First-principles data

At the DFT (r2SCAN) level, ScNi₄Cd (space group F-43m) shows an electron-phonon coupling constant λ of 0.146 and an electrons' mean free path at 300 K of 10.48 nm.
At the r²SCAN+SOC level, W4Si3Ge5 (space group Imm2) shows a volume of 14.4 Å³ per atom.
According to DFT (r2SCAN), YAgTe₂ (space group P-42₁m) (remark: doubtful) has a static permittivity of 17.7.
According to DFT (PBEsol), Al₄TiO₈ (space group C2/m) has a hole mass (harmonic mean over directions) of 3.727 m_e.
Measurements on unstrained CaTe (B1, Fm-3m) find a density of 4.33 g/cm³. At the DFT (r2SCAN) level, CaTe (space group P6₃/mmc) (+1.5% uniaxial strain along [1-100]) shows a lattice constant a of 4.505 Å, a lattice constant c of 7.630 Å, a density of 4.194 g/cm³, a mean distance to the nearest neighbour of 3.210 Å, a shortest distance from Te to its first shell of neighbours of 3.210 Å and a longest distance from Te to its first shell of neighbours of 3.225 Å.
At the M06-SX level, MgGa₄As₄Se (space group R3m) (on the lattice of MgAl4As4Se) shows a theoretical smallest direct gap of 1.311 eV.
At the DFT (r2SCAN) level, AlHf₄N₄ (space group I4/m) (on the lattice of ScHf4N4) (remark: without LO-TO splitting) shows a top optical phonon of 507 cm⁻¹.
According to GFN1-xTB (tight binding), In₂Ga₂N₃As (space group Pmm2) (+1.2% biaxial strain in the (010) plane) has an energy relative to the unstrained cell of 2.042 meV/atom and a mean in-plane stress, positive in tension of 1.606 GPa.
According to optB86b-vdW, Zr₂RhHg (space group P4/mmm) (remark: doubtful: it relaxed to a cell whose proportions differ from the given one's by over 8%) has a lowest optical phonon at the zone centre (negative if imaginary) of 78.68 cm⁻¹.
According to DFT (PBEsol), HgZn2S3 (space group Imm2) (remark: without LO-TO splitting) has a top optical phonon of 329 cm⁻¹.
According to DFT (r2SCAN), Zr₄CN₃ (space group R-3m) (at 3 GPa) has a volume of 12.2 Å³ per atom.
According to DFT (r2SCAN), CsCl2 (space group I4/mmm) has a static permittivity of 9.2.
At the optB88-vdW level, CsVN2 (space group Fd-3m) shows an energy of formation of -1.27 eV per atom.
According to WC, VCr₃ (space group Immm) has an energy of formation of -0.06 eV per atom.
At the hybrid DFT (HSE06) level, WS₃ (space group Pmma) (remark: doubtful: it relaxed to a cell whose proportions differ from the given one's by over 8%) shows a theoretical band gap of 0.00 eV.
According to N12, BaSrAg2P2 (space group P-3m1) (-3.6% biaxial strain in the (0001) plane, other dimensions held) has a lowest optical phonon at the zone centre (negative if imaginary) of 91.68 cm⁻¹.